r²SCAN+rVV10 run on triclinic Sn2AcKCl8 (space group P-1) finished: K 3p electron count per atom (filled states) = 6.0, occupied K 3p band center relative to the valence band maximum = -11.96 eV, Ac 6d electron count per atom (filled states) = 1.5, Ac 5f electron count per atom (filled states) = 0.4, occupied Ac 5f band center relative to the valence band maximum = -1.96 eV, Sn 5s electron count per atom (filled states) = 1.9
r²SCAN run on Rh5In4Ga (space group P4/mmm) finished: reflectivity (450 nm) = 45 %, reflectivity (550 nm) = 47 %, reflectivity (633 nm) = 49 %, reflectivity (650 nm) = 50 %